First-principles data

loss of one F atom from adsorbed SiF₃ to the Mo(321) surface, leaving SiF₂* and F* / RPBE//rev-vdW-DF2 (remark: not checked against measurements) / reaction energy (each species adsorbed separately) -0.74 eV
4H-silicon carbide, Taᵢ, total spin moment of 1 μB in the 0 charge state and 0 μB in the -1 charge state / DFT (r2SCAN) (remark: such values missed their lab check) / emission width at 0 K (hole capture at charge -1) 0.38 eV